DFT-PBEsol run on InAlSb2 (Pmm2) finished: theoretical minimum direct energy gap = 0.455 eV
DFT-HSE06 run on LiBiOSe (P4/nmm), -0.75% (001) biaxial strain finished: theoretical minimum direct energy gap = 2.196 eV